First-principles data

Calculations on an isolated slab with 6 metal-atom layers built from bulk P21/c HfO<sub>2</sub> in the (100) orientation (H<sub>2</sub>O uptake: 3 per 27 Å² per face) with HSE06 on r²SCAN+rVV10 geometries (remark: this method missed its lab check; some molecules are loosely bound and turn easily; sensitive to the arrangement of H; the k-mesh can miss a band edge) yield an ionisation energy (from the bulk band edge, face with the higher vacuum level) of 8.53 eV and an ionisation energy (from the bulk band edge, face with the lower vacuum level) of 7.29 eV.
With HSE06 on r²SCAN+rVV10 geometries, we obtain for a freestanding (001)-oriented ZrO<sub>2</sub> thin film 6 cation layers thick, cut from the ferroelectric orthorhombic Pca2_1 phase (polar direction c, 27 Å² surface cell with 1 H⁺ attached to the negative face and 1 Cl⁻ to the positive face) (remark: this method missed its lab check; sensitive to the arrangement of H; the k-mesh can miss a band edge) an ionisation energy (from the bulk band edge, polarization's positive face) of 7.88 eV and an ionisation energy (from the bulk band edge, polarization's negative face) of 7.55 eV.
With HSE06 on r²SCAN+rVV10 geometries, we obtain for a freestanding (001)-oriented Hf<sub>0.5</sub>Zr<sub>0.5</sub>O<sub>2</sub> thin film 2 cation layers thick, cut from the ferroelectric orthorhombic Pca2_1 phase (2 H<sub>2</sub>O adsorbed for every 26 Å² of each face, alternately stacked Hf and Zr planes, polar direction parallel to c) (remark: this method missed its lab check; it may have no barrier to the lower form; sensitive to the arrangement of H; only metastable; the k-mesh can miss a band edge) an ionisation energy (from the bulk band edge, polarization's positive face) of 6.30 eV and an ionisation energy (from the bulk band edge, polarization's negative face) of 6.67 eV.